Within hybrid DFT (HSE06), Ti_Si–H_i in β-trisilicon tetranitride (charge -2, spin 1/2, about Cs symmetry, nucleus: Si with 4 N at 1.63 to 1.76 Å, 3.02 Å from the atom with the most spin, mean of 2 alike) (remark: the isotropic part lacks core polarization) is found to have a principal ²⁹Si hyperfine value (smallest in size) of -0.34 MHz, a principal ²⁹Si hyperfine value (middle in size) of -1.87 MHz and a principal ²⁹Si hyperfine value (largest in size) of -2.75 MHz. Within ωB97X-D3(BJ), the transition state of the gas-phase insertion WH2Cp2 + SiH2 → WH(SiH3)Cp2 (via the spin-singlet route) is found to have a magnitude of the imaginary frequency of 730 cm-1 and a total Hirshfeld charge on the first reactant's atoms of 0.33 e. an excess Li atom in non-crystalline Ta4N5 (geometry-optimized from the largest cavities, site average) was studied in DFT (r2SCAN) (remark: a learned potential made the glass), where its Bader charge of Li (at rest) equals 0.87 e, its Bader volume of Li (at rest) equals 3.1 Å³, its magnetic moment of Li (at rest) equals 0.0 μB and its distance from Li to its nearest atom (at rest) equals 2.00 Å. Within r²SCAN+rVV10, GaMe2Cl adsorbed on bare Cu(111) (coverage 1.14 per nm², reacted: split into GaC2H6 (on Cu) and Cl (on Cu), 1 Ga-Cl bond opened) is found to have a net Bader charge on the adsorbate's original atoms of -0.35 e and a work function change on adsorption of -0.29 eV. an isolated pair of neutral Cl and Rb atoms (lowest electronic state found, head-on collision, by centre-of-mass energy) was studied in scalar-relativistic ωB97M-V (remark: not checked against measurements), where its distance of closest approach (at 1000 eV) equals 0.534 Å and its distance of closest approach (at 3000 eV) equals 0.3583 Å. A Ga atom (bonded to 5 O; 3.43 Å from the defect) at interstitial H (charge +1; as a hydroxyl; nearest metals In at 2.7 Å, In at 2.8 Å, In at 2.8 Å, In at 3.0 Å and In at 3.0 Å) in amorphous indium gallium oxide with an atomic In:Ga ratio of 3:1 was studied in DFT (r2SCAN) (remark: not checked against measurements; a learned potential made the glass; includes a lasting rearrangement of the glass; without the cell's charged background, about 0.2 eV higher per unit of positive charge; with the core hole its sign may differ), where its initial-state Ga 1s binding-energy shift (relative to its element's mean in the defect-free film) equals 0.03 eV and its initial-state Ga 1s binding-energy shift (relative to the same atom without the defect) equals 0.04 eV. aqueous [Zn(NH3)2(H2O)4]²⁺ (octahedral, singlet) was studied in ωB97M-V/SMD//B3LYP-D4 with no outer waters, where its intrinsic atomic orbital charge on Zn equals 1.55 e, its mean intrinsic atomic orbital charge per ammonia ligand equals 0.11 e, its mean intrinsic atomic orbital charge per water ligand equals 0.06 e and its intrinsic atomic orbital charge on the most positive H equals 0.431 e. Within B3LYP-D4/C-PCM, the first intermediate in the aqueous cleavage of the Si-O bond of Si(OH)3-OSi(OH)3 (a cluster model of SiO2) by HF with acetic acid (3 further explicit waters, etchant at 1 mol/L, its parts already together, associative path; at this point: adduct) is found to have a Si-O distance (bond to the leaving group) of 1.721 Å, a Si-F distance (new bond) of 1.742 Å and an angle between the new bond and the bond to the leaving group of 177 degrees. Within PBEsol on r²SCAN+rVV10 geometries, a zero-bias junction of w-Al0.67Sc0.33N(0001) with Si-terminated NiSi2(111) on both sides (8 cation planes thick, ordered alloy with zigzag chains of the rarer cation, fluorite-type NiSi2 strained to fit the film, abrupt single-domain model) (remark: the same calculation in r2SCAN+rVV10 missed its lab check; includes any change in the interface's bonding) is found to have a change in the electron barrier on polarization switching (pointing away from the electrode minus toward it) of -0.09 eV. the gas-phase reaction GaH2(NEt2) → GaH + HNEt2 was studied in r²SCAN-D4//PBE0-D3(BJ) (remark: not checked against measurements), where its reaction enthalpy at 298 K equals 128.1 kJ/mol. the gas-phase dissociative ionization e⁻ + SiH3(iBu) → SiH2(iBu)⁺ + H + 2 e⁻ was studied in CCSD(T)//ωB97X-D3(BJ) (remark: not checked against measurements), where its thermochemical threshold energy at 0 K equals 10.70 eV. BO* + * → B* + O* on Al/Ni-terminated NiAl(110), with * a surface site was studied in harmonic transition-state theory on r²SCAN+rVV10//rev-vdW-DF2 (remark: the same calculation in rev-vdW-DF2 missed its lab check on barriers; the barrier may be too low, as DFT didn't follow the whole path), where its log10 of the forward rate constant in s⁻¹ (200 °C) equals -2.5, its log10 of the forward rate constant in s⁻¹ (300 °C) equals 0.1, its log10 of the forward rate constant in s⁻¹ (400 °C) equals 1.9 and its log10 of the backward rate constant in s⁻¹ (300 °C, per site at unit coverages) equals 6.1. The reaction La-O + H2O → La-OH + H-O of one molecule with one La-O bond in La2Si2O7 (amorphous) (at one 2.64 Å bond picked as typical, with the attacked La bonded to 8 O, and the leaving O to 1 Si and 3 La at angles of 94°, 98° and 113° to the bond, with the molecule beside it, before it reacts) was studied in r²SCAN+rVV10 (remark: a learned potential made the glass; other bonds change too), where its distance from the attacked La to the leaving O equals 2.59 Å, its distance from the attacked La to the molecule's O equals 2.54 Å, its distance from the molecule's O to the transferred H equals 1.00 Å and its distance from the leaving O to the transferred H equals 2.81 Å. Within r²SCAN+rVV10+SOC, Cl_S point defect in suspended monolayer 1T-SnS2 (remark: a shallow level, mostly set by the cell's size; depends on the cell's size; such values missed their lab check) is found to have a transition level above valence band (+1/0) of 1.56 eV, a transition level below conduction band (+1/0) of 0.39 eV and a transition level relative to the vacuum level (+1/0) of -5.55 eV. Within hybrid DFT (HSE06), C-for-N substitution in a suspended h-BN monolayer (remark: the conduction band edge is a weakly bound state; such values missed their lab check) is found to have a transition level below conduction band (+1/0) of 6.17 eV and a transition level below conduction band (0/-1) of 2.60 eV. an isolated H⁰–Os⁰ atom pair (lowest electronic state found, head-on collision, vs. center-of-mass energy) was studied in scalar-relativistic Hartree-Fock (remark: not checked against measurements; lacks spin-orbit coupling, which matters here), where its distance of closest approach (at 1 eV) equals 1.226 Å, its distance of closest approach (at 3 eV) equals 1.136 Å, its distance of closest approach (at 10 eV) equals 0.961 Å, its distance of closest approach (at 30 eV) equals 0.764 Å and its distance of closest approach (at 100 eV) equals 0.548 Å. The point defect Vac_Al in aluminium nitride (charge -1, spin 1, about Cs symmetry, nucleus: Al with 4 N at 1.87 to 1.93 Å, 1.87 Å from the atom with the most spin, mean of 2 alike) was studied in PBEsol on HSE06 geometries (remark: the isotropic part lacks core polarization), where its isotropic ²⁷Al hyperfine coupling a equals -10.5 MHz and its axial ²⁷Al hyperfine coupling b (A∥ = a + 2b) equals 0.40 MHz. the 180° wall between polar domains on the (31-40) plane of wurtzite SiC (stepped IDB* (a kink each 3½ cells), propagating through movement of those kinks, under -4% c-plane biaxial strain) was studied in r²SCAN+rVV10 (remark: not checked against measurements), where its wall energy equals 633.8 mJ/m², its barrier for the whole wall to move one step equals 353.8 mJ/m², its field that removes the barrier for the whole wall to move at 0 K equals 41 MV/cm and its change in polarization across the wall equals 420.6 μC/cm². An O atom (bonded to 3 In and 1 Ga; to 2 In and 1 Ga without the defect; 2.58 Å from the defect) at interstitial H (charge -1; as H on metal; nearest metals In at 1.8 Å, In at 2.6 Å, In at 3.2 Å, In at 3.4 Å and Ga at 3.4 Å) in amorphous In-Ga-Zn oxide (In:Ga:Zn = 1:2:1) was studied in HSE06 on r²SCAN geometries (remark: such values missed their lab check; a learned potential made the glass; usually not the lowest form at this charge), where its quadrupole coupling C_Q of ¹⁷O equals 2.90 MHz. Within DFT (r2SCAN), an In atom (neighbours O at 2.11, 2.12, 2.14, 2.15 and 2.28 Å; nearest metal Ga at 3.15 Å; 4.41 Å from the defect) at an O vacancy (charge +1; the missing O was bonded to 1 In and 2 Ga; nearest metals Ga at 1.9 Å, Ga at 2.0 Å, In at 2.5 Å, In at 2.9 Å and Ga at 3.2 Å) in amorphous In-Ga oxide (In:Ga = 1:1) (remark: a learned potential made the glass; it may ionize in a larger cell; this form is never the stable one in HSE06) is found to have a net s spin on the atom (in its PAW sphere) of 0.005 electrons, a net p spin on the atom (in its PAW sphere) of 0.002 electrons and a net d spin on the atom (in its PAW sphere) of 0.001 electrons. the reaction Ti(CH3CH(CH3)O)2(NH)* → Ti(CH3CH(CH3)O)2* + NH* on N/Ti-terminated TiN(100) was studied in r²SCAN+rVV10//rev-vdW-DF2 (remark: this method puts whole depositions too far uphill), where its reaction energy (each species adsorbed separately) equals 1.76 eV. The reaction SiH2(NEt2)2 → SiH(NEt2)2* + H* (SiH2(NEt2)2 = bis(diethylamino)silane) at a full inhibitor layer of aniline (bound by aniline → C6H6N* + ½ H2; 2.6 per nm²) on Mo (110), bare (surface cell area 1.54 nm²) was studied in optB88-vdW//r²SCAN+rVV10 (remark: not checked against measurements), where its transition-state energy (relative to the separated reactants) equals 0.88 eV and its activation barrier (from the adsorbed state) equals 1.80 eV. aqueous Si-O scission with the HF/H3O⁺ pair as the etchant (Si(OH)2F-OSi(OH)3 cluster for SiO2) (3 more waters included explicitly, 1 mol dm⁻³ etchant with its components already associated, proceeds associatively) was studied in PBE0-D3(BJ)/SMD//B3LYP-D4 (remark: this method missed its lab check), where its Gibbs energy of the product complex relative to the separated reactants (25 °C) equals 13.9 kJ/mol. Within DFT (r2SCAN), As-site-doped GaAs (F-43m) with 8.1×10²⁰ S atoms per cm³ (3.7% of that sublattice) (neutral dopants in a periodic supercell, undoped r2SCAN lattice parameters, without SOC) (remark: not checked against measurements) is found to have a band velocity relative to the undoped band's (corrected for the array's band folding, at the Fermi surface) of 0.90, a spectral weight kept by the unfolded band (at the Fermi surface) of 83 %, a share of the band on S (at the Fermi surface) of 6.3 % and a share of the band on the replaced atom before doping (at the Fermi surface) of 1.4 %.